- cubic cobalt(II,III) oxide, neutral N interstitial (N(i)), 28-site supercell: MS2 net μ_spin per cell 1 μ_B, maximum local spin moment 2.622 μ_B
- orthorhombic Hf2ZrTiN4Br4 in Fmm2, two-dimensional crystal, 1-layer: MACE-MPA-0+D3(BJ) (machine-learned potential) cleavage energy E_cl 0.20 J/m²
- orthorhombic GaAlAsSb in Pmm2, Ge atom occupying an As lattice site (Ge(As)), 1 out of 8: r²SCAN a 4.181 Å, lattice constant b 4.179 Å, cell length c 5.934 Å, ⟨d⟩ from the doped site to its 4 NNs 2.468 Å, relative change in volume per atom 0.083 %
- monoclinic PdTa2S3Se3 in Cm: r2SCAN+D3(BJ) DOS near E_F (about ±0.4 eV) 0.130 states/eV per atom
- triclinic SnPbGe2Si2 in P1: PET-MAD-S 1.6 (machine-learned potential) mixing energy relative to SnGeSi and PbGeSi in the Ima2 structure 9.245 meV/atom
- WMoTeSe3, two-dimensional crystal: PW91 calculated energy gap 1.37 eV
- monoclinic Ga3AlAs3Sb in Cm, (010) facet, film thickness 8.2 Å: HSE06@PBE IP 5.25 eV
- monoclinic WMo3Se4S2Te2 in Pm: optB88-vdW formation energy per atom -0.59 eV/atom